We ran r2SCAN+rVV10 on rocksalt MgO with 1 Mg replaced by Be in a supercell of 16 formula units ((111) film at +2% biaxial strain, space group Cm, pseudocubic axes a ≤ b ≤ c) (remark: not checked against measurements; includes local shifts around the defects) and found that its average polar displacement of Mg along a is 0.018 Å, its average polar displacement of Mg along b is 0.020 Å, its mean polar displacement Δ_Mg along c is 0.020 Å and its ionic polarisation using formal charges is 12.7 μC cm⁻².